[r2SCAN with HSE06 band edges] monoclinic Al₄TiO₈ [C2/m], Cl_O, site 4i at 0.44 0 0.08, in the growth that favours it most (remark: further charges may be stable): formation energy with Fermi level in mid gap = -0.06 eV
[r2SCAN+rVV10 with HSE06 band edges] orthorhombic SrIn₂S₄ [Fddd], S_In, site 32h at 0.09 0 0.95, in the growth that favours it most: formation energy with Fermi level in mid gap = 1.56 eV